Computed values

Compound, Symmetry, Case, Functional, Remark, Result
"GaN(10-10), with one OH on each top Ga and one H on each top N", -, "etch step *Ga + *OH + HI(g) → *Ga-I + H2O(g) (HI turning OH into H2O), 0.99 nm² cell", r²SCAN+rVV10, not checked against measurements; a higher saddle may lie on the way; no saddle was found, "activation energy relative to the start of the reaction path 0.43 eV; max(E_later − E_earlier) over all pairs of states on the reaction pathway, desorption included 0.43 eV"
amorphous InGaZnO_x (In/Ga/Zn molar ratio 3/1/1), -, "O atom (neighbours In at 2.07 Å (which has 4 O), In at 2.14 Å (6 O), In at 2.17 Å (6 O); 1.89 Å from the defect) at an O vacancy holding one H (charge +1; as H on metal; the missing O was bonded to 3 In; nearest metals In at 2.1 Å, In at 2.1 Å, In at 2.1 Å, Ga at 3.5 Å and In at 3.8 Å)", r2SCAN, such values missed their lab check; a learned potential made the glass, C_Q (e²qQ/h) of ¹⁷O 4.48 MHz; EFG asymmetry parameter η 0.65
MoOF₄, P2₁/c, -, r²SCAN+rVV10//rev-vdW-DF2, not checked against measurements; has imaginary modes, enthalpy of formation (from solid Mo and O₂ gas and F₂ gas) -2.63 eV per atom
OH/4H-SiC(0001) (one adsorbate on each top Si) after OH → F substitution at 1.0 nm⁻², -, 0.98 nm² cell, r²SCAN+rVV10, on the hexagonally stacked one of this polytype's two terraces; the starting surface has a lower form; this method missed its lab check on level shifts, "valence band edge of the top half of the slab, referenced to the vacuum level -6.11 eV; CBM of the slab's upper half vs. vacuum -3.11 eV"
diamond cubic Si, Fd-3m, "Au on Si's site next to N on Si's site, charge +1, spin 1/2, about C1 symmetry, nucleus: Si with 4 Si at 2.35 to 2.36 Å, 3.76 Å from the atom with the most spin", r²SCAN on HSE06 geometries, the isotropic part lacks core polarization, ²⁹Si isotropic hf coupling (A_xx + A_yy + A_zz)/3 -20.7 MHz; silicon-29 dipolar hyperfine coupling constant (A∥ − A_iso)/2 -4.73 MHz
amorphous InGaZnO_x (In/Ga/Zn molar ratio 1/3/2), -, "O atom (bonded to 1 In, 1 Ga and 1 Zn at 1.86 to 2.12 Å), defect-free, quenched sample 4", r²SCAN with semicore states, "such values missed their lab check; a learned potential made the glass; the sign means little, as η is near 1", C_Q (e²qQ/h) of ¹⁷O 5.84 MHz
gaseous phosphorus pentafluoride (PF5), -, "F atom (bonded to P; F-P 1.54 Å; one of 3 alike), isolated molecule", r²SCAN on r²SCAN+rVV10 geometries, -, "ground-state Bader charge of F -0.78 e; final-state Bader charge of F, including the core-hole charge 0.02 e"
β-Si3N4, P63/m, "Mg on Si's site next to O on N's site, charge 0, spin 1/2, on the N site with 3 Si at a mean 1.74 Å, about C1 symmetry, nucleus: O with 2 Si at 1.68 to 1.70 Å and 1 Mg at 1.96 Å, part of the defect, 3.2 Å from the atom with the most spin", r²SCAN on HSE06 geometries, -, C_Q(¹⁷O) -5.19 MHz; Voronoi spin population of the atom 0.000 electrons
wurtzite-type Ga₀.₆₇Sc₀.₃₃N(0001) capacitor with Ta-terminated TaN(111) electrodes at zero bias, -, "8 cation planes thick, ordered alloy with zigzag chains of the rarer cation, rock-salt TaN strained to fit the film, single domain, at the interface that the polarization points toward", r²SCAN+rVV10, not checked against measurements; the electrode is strained by up to 6.5%; an interface reacted; the film reconstructed here, distance between the film's outermost cation plane and the first electrode plane 2.70 angstrom; first-layer buckling of the electrode 0.31 angstrom; total Bader charge in the interface-side half of the electrode slab 12.70 e/nm²; Bader atomic charge averaged over the film's outermost N atoms -1.68 e; Δz_max of the film's N beyond its outermost cations 1.69 angstrom
ordered GeSe₀.₇₅S₀.₂₅, P1̄, "fluorine replacing sulfur (F_S), an ordered alloy, with the pure elements as reservoirs", r²SCAN+rVV10 with HSE06 band edges, not checked against measurements, midgap formation energy -1.33 eV; ground-state defect charge for E_F − E_V = E_g/2 1 e
the reactant complex of the gas-phase reaction Hf(CH3O)3Cp + cyclo[OSiH2OSiH2OSiH2] → Hf(OSiH2OSiH2OSiH2OCH3)(CH3O)2Cp, -, singlet; second reactant: a molecular model of a siloxane ring of three Si; surface modeled: silica, PBE0-D3(BJ)//ωB97X-D3(BJ), not checked against measurements, H − H(separated reactants) at 298 K -56.2 kJ mol⁻¹
amorphous InGaZnO_x (In/Ga/Zn molar ratio 10/1/1), -, "O atom (bonded to 3 In and 1 Ga; 2.79 Å from the defect) at an O vacancy holding one H (charge -1; as H on metal; the missing O was bonded to 2 In and 1 Ga; nearest metals Ga at 2.0 Å, In at 2.7 Å, In at 3.0 Å, In at 3.1 Å and In at 3.4 Å)", LAK on r²SCAN geometries, "such values missed their lab check; a learned potential made the glass; it may ionize in a larger cell; metals trap two of the electrons, and in HSE06 such forms are almost never as stable as charge +1; includes a lasting rearrangement of the glass", C_Q (e²qQ/h) of ¹⁷O -1.90 MHz
a-InZnO (In:Zn = 1:3), -, "O atom (neighbours Zn at 2.04 Å (which has 4 O), In at 2.15 Å (5 O), In at 2.18 Å (5 O), In at 2.26 Å (6 O)), defect-free, quenched sample 4, 1 eV broadening, energy scale calibrated to ZnO's measured peak", r²SCAN with a full core hole, not checked against measurements; a learned potential made the glass, X-ray absorption cross-section σ at O K-edge peak 1 of 3 1.27 Mb; absolute height of the 2nd of 3 peaks in the oxygen K-edge absorption spectrum 0.74 Mb; maximum cross-section of the 3rd of 3 peaks in the O K-edge absorption spectrum 0.37 Mb
gas-phase oxidative-addition pathway from Ru(CH₂CHCH₂)₂ + H₂ to RuH₂(CH₂CHCH₂)₂, -, -, PW6B95-D3(BJ)//ωB97X-D3(BJ), the same calculation in ωB97M-V missed its lab check on activation energies, enthalpy of the singlet transition state for step 2 of 2 relative to the separated reactants at 298 K -55.6 kJ mol⁻¹
"substrate-free GeO₂ film (tetragonal rutile, P42/mnm) with (110) orientation and 3 layers of cations", -, bare, one-shot HSE06 on r²SCAN+rVV10 orbitals and geometries, not checked against measurements, surface energy γ (mean of both faces) 1.15 J m-2; energy difference ΔE relative to the bulk tetragonal rutile (P42/mnm) phase 427.9 meV per cation
aluminum–thallium neutral-atom pair in isolation, -, "lowest electronic state found, relative to the separate atoms", scalar-relativistic CCSD(T), "not checked against measurements; lacks spin-orbit coupling, which matters here", pair potential V(r) at r = 1 Å 134.4 eV; pair potential V(r) at r = 1.1 Å 86.18 eV; pair potential V(r) at r = 1.2 Å 56.25 eV; pair potential V(r) at r = 1.3 Å 37.27 eV; pair potential V(r) at r = 1.4 Å 24.92 eV; pair potential V(r) at r = 1.5 Å 16.67 eV
OH-terminated α-cristobalite SiO₂(101) bearing 4.9 single Si–OH groups per square nanometer, -, "V atom (bonded to O and 3 Cl, and to O of the surface) of intact adsorbed VOCl3, coverage 0.61 per nm²", r²SCAN ΔSCF on r²SCAN+rVV10 geometries, not checked against measurements; less sure for a transition metal in a compound, initial-state part of the V 2p3/2 shift (relative to V bonded to O and 3 Cl in gaseous VOCl3) 0.16 eV
gaseous SnBr3, -, name: tin tribromide, binary-encounter-Bethe (BEB) theory on Hartree-Fock orbitals with an ωB97M-V threshold, not checked against measurements, maximum total electron-impact ionization cross section 15.2 Å²; energy of the electron-impact ionisation cross-section maximum 60 eV
gas-phase reaction La(NHtBu)3 → La(NH2)(NHtBu)2 + Me2C=CH2, -, -, r²SCAN-D4//PBE0-D3(BJ), not checked against measurements, ΔH_298K for the reaction 66.8 kJ mol⁻¹
the second intermediate in the aqueous cleavage of the Si-Ge bond of SiH2(OH)-Ge(SiH3)3 (a cluster model of SiGe) by HF2⁻, -, "3 further explicit waters, etchant at 1 mol/L, associative path; at this point: with the bond broken and a new group on the center", ωB97M-V/SMD//B3LYP-D4, -, "IAO partial charge of the central Si 1.44 e; IAO partial charge of the leaving germanium atom -0.62 e; WBI(Si–F, new bond) 0.60"
"aqueous conversion of [Cd(H2O)7]²⁺ (capped trigonal prismatic, singlet) to [Cd(H2O)6]²⁺ (octahedral, singlet)", -, balanced by liquid water, ωB97M-V/SMD//B3LYP-D4 with 12 explicit outer waters and a learned potential's vibrations, not checked against measurements; unsure by about 10 kJ/mol, ΔG° at 25 °C 0.0 kJ mol⁻¹
low-density a-InGaZnO₄ model with ρ = 5.53 g·cm⁻³, -, "O atom (neighbours Ga at 1.91 Å (which has 4 O), Zn at 1.98 Å (4 O), Zn at 2.06 Å (4 O), In at 2.27 Å (5 O); 2.33 Å from the defect) at an O vacancy (charge +2; the missing O was bonded to 1 Ga and 2 Zn; nearest metals Zn at 2.2 Å, Ga at 2.3 Å, Zn at 2.5 Å, Zn at 3.1 Å and Ga at 3.7 Å), 1 eV broadening, energy scale calibrated to ZnO's measured peak", r²SCAN with a full core hole, not checked against measurements; a learned potential made the glass, X-ray absorption cross-section σ at O K-edge peak 1 of 2 1.48 Mb; absolute height of the 2nd of 2 peaks in the oxygen K-edge absorption spectrum 0.37 Mb
monoclinic HfO2, P21/c, "Ru on Hf's site, charge +2, spin 1, about C1 symmetry, nucleus: O with 1 Ru at 1.91 Å and 2 Hf at 2.19 Å, 1.91 Å from the atom with the most spin", PBEsol on HSE06 geometries, -, ¹⁷O Fermi contact term -3.84 MHz; b(¹⁷O) in A∥ = a + 2b -12.7 MHz; C_Q(¹⁷O) -5.65 MHz; Voronoi spin population of the atom 0.228 electrons
the reaction W(CH)* → W* + CH* on W(110), -, -, optB88-vdW//rev-vdW-DF2, the same calculation in rev-vdW-DF2 missed its lab check, activation energy from the adsorbed reactant 0.09 eV